Q: What does DFT (PBEsol) give for Au3Cu7 (space group C2/m) (remark: without LO-TO splitting)?
A: The highest Γ-point phonon frequency is 220 cm^-1.

Q: What does DFT (PBEsol) give for Nb5Mo4 (space group I4/mmm) (remark: without LO-TO splitting)?
A: The highest Γ-point phonon frequency is 245 cm^-1.

Q: What does PET-MAD-S 1.6 (machine-learned potential) give for Ra2Sn (space group Fm-3m) (remark: without LO-TO splitting)?
A: The highest Γ-point phonon frequency is 80 cm^-1.

Q: What does DFT (PBEsol) give for Ti4CoGe3 (space group I4/mcm) (remark: without LO-TO splitting)?
A: The highest Γ-point phonon frequency is 340 cm^-1.

Task: estimate the PET-MAD-S 1.6 (machine-learned potential) result for Ti6GaN (space group R-3) (remark: without LO-TO splitting).
Answer: highest Γ-point phonon frequency 604 cm^-1

Task: estimate the DFT (PBEsol) result for Li4BaBi2 (space group R-3m) (remark: without LO-TO splitting).
Answer: highest Γ-point phonon frequency 353 cm^-1

Task: estimate the r2SCAN meta-GGA result for Fr2Na3I5 (space group C2/m) (remark: without LO-TO splitting).
Answer: highest Γ-point phonon frequency 156 cm^-1

Q: What does MACE-MPA-0 (machine-learned potential) give for SrBiO2Cl (space group P2_1/m) (remark: without LO-TO splitting)?
A: The highest Γ-point phonon frequency is 559 cm^-1.